Calculated properties

Within DFT-HSE06, a neutral Mg(i) center in magnesium scandium selenide spinel (periodic cell with 28 atoms) (remark: doubtful) is found to have a net spin moment of the cell of 0.000 μB.

Within MS2, a neutral Si(Rh) center in ytterbium dirhodium disilicide (I4/mmm) (relative to the pure elements, supercell of 25 atoms) (remark: doubtful: it includes the strain energy of another functional's geometry) is found to have a defect formation energy of 2.70 eV.

A Hf(Zr) center in Zr2AgS4 (I41/amd) (1-in-8 replacement) was studied in AM05, where its substitution energy equals 0.08 eV.

A neutral Co-on-Mn antisite in Mn2CoAl3 (P4/mmm) (24-atom cell, from the pure elements) was studied in DFT-PBEsol, where its defect formation energy equals -0.23 eV.

Within WC, GeSiC (I41md) is found to have a density of states within about 0.4 eV of the Fermi level of 0.163 states/eV per atom.

BaPdSe2 (Cmcm) was studied in GW (G0W0@r2SCAN), where its calculated band gap equals 0.79 eV.

A neutral O vacancy (site 3 of 3) in NaTaO3 (Cmcm) (40-atom cell) was studied in DFT-HSE06 (remark: doubtful: the cells may differ in a second way, such as a distortion that only some of them made, so their differences needn't come from the stated change), where its calculated widest gap near the Fermi level equals 2.998 eV. As measured, undoped NaTaO3 (perovskite, Pnma) has a band gap of 4.0 eV (approximate).

The (001) surface of Mo3Zn2N (P4132) (5.0 Å film) was studied in DFT-PBEsol, where its surface energy equals 2.67 J/m2.